With DFT-PBEsol, we obtain for the band of the antisymmetric Si-Cl stretch of Cl bonded to Si (one mode per cell) at the reacting site after the step SiH2Cl2(g) → SiHCl2* + H* (at neighbouring atoms of two dimers in one row (bare Ge and bare Ge)) on clean Si(001)-2×1 (2.4 nm² cell) (remark: the product may have lower forms) an average bond length for the stretching mode of 2.055 Å. Calculations on the band of the O-H stretch of weakly hydrogen-bonded OH bonded to Si (one mode per cell) at the reacting site before the step O-H* + InMe3 → O-InMe2* + CH4 on α-cristobalite SiO2(101) with 4.9 single silanols per nm² (1.6 nm² cell) with rev-vdW-DF2 yield an average bond length for the stretching mode of 0.981 Å.